First-principles data

- Ba2Pt5Si (space group #107): r2SCAN meta-GGA main component V_zz of the EFG tensor at Si 0.01 ×10²¹ V/m²
- NaTeCl6 (space group #12): r²SCAN+rVV10 shifted to the HSE06 gap real part of the refractive index for E ∥ b at 589 nm 1.84, refractive index at 589 nm approximately along c* 1.87, refractive index at 589 nm for light polarized at 8° to a 2.13
- Sc3OsC4 (space group C2/m), 189Os Mössbauer spectrum: r2SCAN meta-GGA Os isomer shift relative to a ¹⁸⁹Ir source -0.06 mm/s, Os quadrupole interaction eQV_zz 28.09 mm/s, main component V_zz of the EFG tensor at Os 39.4 ×10²¹ V/m², η of the EFG at Os 0.24
- La2AlSi (space group #11): r2SCAN meta-GGA 5d-projected electron count per La site in the occupied bands 2.1, centroid of the occupied La 5d PDOS (E_F = 0) -1.53 eV, 4f-projected electron count per La site in the occupied bands 0.1, centroid of the occupied La 4f PDOS (E_F = 0) -1.26 eV, 3p-projected electron count per Al site in the occupied bands 2.1, centroid of the occupied Al 3p PDOS (E_F = 0) -1.86 eV
- Bi3InTe6 (space group R3m): r²SCAN+SOC (remark: The undoped crystal's own electrons and holes change the coefficient by 10 μV/K or more up to 10¹⁹ per cm³ at 300 K, up to 10²⁰ at 600 K and up to 10²⁰ at 900 K, and the second set's often at heavier doping and lower temperature too. Those values, of which some even have their sign reversed, hang on the gap, and on giving electrons and holes the same relaxation time. r2SCAN usually makes a gap too narrow. HSE06 gives these bands a gap of 0.03 eV) thermoelectric power of the undoped crystal parallel to the c axis at 900 K -20 uV/K
- 3R-CaSi2 (space group R-3m): HSE06+SOC relaxation-time-normalized electrical conductivity of the undoped crystal parallel to the a axis at 300 K 55 ×10¹⁸ per Ω m s, relaxation-time-normalized electrical conductivity of the undoped crystal parallel to the a axis at 600 K 58 ×10¹⁸ per Ω m s, relaxation-time-normalized electrical conductivity of the undoped crystal parallel to the a axis at 900 K 62 ×10¹⁸ per Ω m s, σ_cc/τ at zero doping and T = 300 K 130 ×10¹⁸ per Ω m s, σ_cc/τ at zero doping and T = 600 K 140 ×10¹⁸ per Ω m s, σ_cc/τ at zero doping and T = 900 K 140 ×10¹⁸ per Ω m s
- Fd-3m Bi2Sn2O7(110) on F-43m ZnS(110): r²SCAN+rVV10 with HSE06 band edges (remark: this method missed its lab check) conduction band offset of Bi2Sn2O7 with respect to ZnS -1.12 eV
- Ba8RhPt2Zn (space group P2/m): r2SCAN meta-GGA η of the EFG at Rh 0.69, main component V_zz of the EFG tensor at Pt -5.57 ×10²¹ V/m², η of the EFG at Pt 0.76, main component V_zz of the EFG tensor at Zn 1.06 ×10²¹ V/m², η of the EFG at Zn 0.94
- strontium metaniobate (space group #14), W atom occupying a Nb lattice site, Wyckoff position 4e at (0.01, 0.53, 0.14): r²SCAN with HSE06 band edges (+/0) charge transition level above the VBM 4.08 eV, donor ionization energy (+/0) 0.45 eV
- SrMnO3(100) [Pm-3m] on a Ga2AsP(001) [P-4m2] [zincblende (100)] substrate: r²SCAN+rVV10 with HSE06 band edges (remark: this method missed its lab check) valence band offset of SrMnO3 with respect to Ga2AsP -0.76 eV, conduction band offset of SrMnO3 with respect to Ga2AsP -0.57 eV
- HfZr2Se6 (space group P-3m1), holes: HSE06+SOC maximum PF/τ at 300 K 7.5 ×10¹⁰ W/(m K² s), maximum PF/τ at 600 K 22 ×10¹⁰ W/(m K² s), maximum PF/τ at 900 K 37 ×10¹⁰ W/(m K² s)
- MnRh5Zn2 (space group #139): r²SCAN+SOC magnetic anisotropy constant K 0.58 MJ/m³, MCA energy 0.39 meV per magnetic atom
- MnFeGa12 (space group Pm): r2SCAN meta-GGA Mn 3d partial density of states at the Fermi level per eV per Mn atom 0.93, Fe 3d partial density of states at the Fermi level per eV per Fe atom 0.98, Ga 4s partial density of states at the Fermi level per eV per Ga atom 0.055, Ga 4p partial density of states at the Fermi level per eV per Ga atom 0.24
- Sr2RhN (space group #123): r²SCAN+rVV10 plasma energy ħω_p 3.35 eV, rms Fermi velocity ⟨v_F²⟩^(1/2) 5.11 ×10⁵ m/s, figure of merit ρ_0λ 24.2 ×10⁻¹⁶ Ω m², minimum plasma frequency 1.69 eV, ω_p,max 5.29 eV, resistivity × MFP along the best axis 10.5 ×10⁻¹⁶ Ω m²
- yttrium oxide fluoride (space group #14): r²SCAN with HSE06 band edges Fermi-level limit for hole doping measured upward from the top of the valence band 1.65 eV, n-type doping limit (E_CBM − E_F) 0.77 eV
- PbTiO3(100) [P4mm] on a CsPbBr3(110) [Pm-3m] substrate: r²SCAN+rVV10 with HSE06 band edges (remark: this method missed its lab check) conduction band offset of PbTiO3 with respect to CsPbBr3 0.79 eV
- MnFeCo2 (space group P4/mmm): r²SCAN+SOC orbital contribution to the Mn magnetic moment with spins oriented along the c axis 0.012 Bohr magnetons, orbital contribution to the Fe magnetic moment with spins oriented along the c axis 0.048 Bohr magnetons, Mn orbital moment for magnetization along the a axis 0.012 Bohr magnetons, Fe orbital moment for magnetization along the a axis 0.047 Bohr magnetons
- Pnma BaH2(011) on R-3m Ba3As2O8(01-15): r²SCAN+rVV10 with HSE06 band edges (remark: this method missed its lab check) conduction band offset of BaH2 with respect to Ba3As2O8 -0.01 eV
- strontium hexaferrite (SrM): r²SCAN+SOC magnetic anisotropy constant K 0.28 MJ/m³, MCA energy 0.051 meV per magnetic atom, magnetocrystalline anisotropy field μ₀H_A 1.1 T, magnetic hardness parameter κ 0.89, theoretical (BH)_max 90 kJ/m³; vs lab value: magnetic anisotropy constant 0.35 MJ/m³ (hexagonal)
- La5PdCu2 (space group #140): r2SCAN meta-GGA plasma energy ħω_p 1.78 eV, rms Fermi velocity ⟨v_F²⟩^(1/2) 1.87 ×10⁵ m/s, figure of merit ρ_0λ 32.2 ×10⁻¹⁶ Ω m², minimum plasma frequency 1.58 eV, ω_p,max 1.87 eV, resistivity × MFP along the best axis 29.0 ×10⁻¹⁶ Ω m²
- Ba2ZnO3 (space group C2/c), electrons: HSE06+SOC highest power factor normalised by the relaxation time at 900 K with a Seebeck coefficient of magnitude no less than 100 microvolts per K 26 ×10¹⁰ W/(m K² s)
- HfAuIn2 (space group P4/mmm), 197Au Mössbauer spectrum: r2SCAN meta-GGA Mössbauer quadrupole splitting of gold 1.90 mm/s, main component V_zz of the EFG tensor at Au 18.0 ×10²¹ V/m², η of the EFG at Au 0.00
- Ir3Se8 (space group #148): r2SCAN meta-GGA lowest bare plasma energy over all polarisations 1.12 eV, lowest plasmon energy 22.09 eV, energy width ΔE of the hyperbolic window 0.20 eV
- Cu3NbS4(110) [P-43m] grown on GaAs(110) [F-43m]: r²SCAN+rVV10 separation work 0.66 J/m², interfacial dipole shift 1.38 eV